Computed values

Task: estimate the DFT (r2SCAN) result for a P-for-As substitution (P(As)) in PdAs₂ (Pa3̄, cubic) (1/16 substitution).
Answer: density of states within about 0.4 eV of the Fermi energy 0.204 states/eV per atom